{"compound": "monoclinic HfO2", "system": "La–N complex (LaHf–NO), charge -1, spin 1/2, on the O site with 4 Hf at a mean 2.20 Å, about C1 symmetry, nucleus: Hf with 6 O at 2.04 to 2.29 Å and 1 N at 2.22 Å, 2.22 Å from the atom with the most spin", "method": "DD-PBE0 on HSE06 geometries", "remark": "this charge is never the stable one; the isotropic part lacks core polarization", "isotropic ¹⁷⁷Hf hyperfine coupling a [MHz]": -11.4, "axial ¹⁷⁷Hf hyperfine coupling b (A∥ = a + 2b) [MHz]": 1.20}